According to r²SCAN, W3SiN5 [P-3] has a density of 11.13 g/cm³, an energy above competing phases of 18 meV/atom, a cohesive energy of 6.56 eV/atom and a states at Fermi level of 0.04 per eV per atom.

At the r²SCAN level, TaGa2O5 [P-1] shows a volume of 11.7 Å³/atom.

According to HSE, SnLa6PbRb2Te6 [Fm-3m] has a calculated band gap of 0.00 eV.

At the r2SCAN+rVV10 level, CoSi2Bi [P-1] shows a magnetic moment of 0.00 μB/atom.

At the PBEsol+DMFT at 600 K level, NiO [Fm-3m] (double counting: following, bands: pbesol, kelvin: 600) shows a share of one kind of magnetic ion in the states at the poorer edge of the gap by DMFT of 76 %.

At the r²SCAN level, Zn2Mn6CN [P4/mmm] (remark: the magnetic order is undecided) shows a largest atomic moment of 3.29 μB, a magnetisation of 0.54 T, a size of the spin polarisation at Fermi level of 16 % and a lead of parallel spins over the best other order of -18 meV per magnetic atom.

At the r²SCAN level, Hf3BC2 [R-3m] shows a magnetic moment of 0.00 μB/atom.

According to r2SCAN+rVV10, Ru3S5F2 [P2_1] has a magnetic moment of 0.00 μB/atom.

At the r²SCAN level, triberyllium diphosphide (Be3P2) [I4_1/acd] shows a density of 2.24 g/cm³ and a cohesive energy of 3.97 eV/atom. Measurements on it find a density of 2.23 g/cm³ (tetragonal).

At the PET-MAD, harmonic, on a structure that the potential relaxed and DFT didn't level, W2LaN3 [P4/mmm] shows a lowest optical phonon at Γ (negative if imaginary) by a learned potential of 59 cm⁻¹, a highest phonon at Γ without the LO shift by a learned potential of 549 cm⁻¹, a lowest phonon among the waves that double the cell (negative if imaginary) by a learned potential of 21 cm⁻¹, a most imaginary phonon (negative, or 0 if there is none) by a learned potential of 0 cm⁻¹, a top of the phonon spectrum by a learned potential of 740 cm⁻¹ and a mean phonon frequency by a learned potential of 294 cm⁻¹.

According to r²SCAN, MgCuO2 [I4_1/amd] has a density of 5.12 g/cm³, an energy above competing phases of 56 meV/atom and a cohesive energy of 4.64 eV/atom.

According to r²SCAN, NbBO4 [I4_1/a] has a bulk modulus of 298 GPa.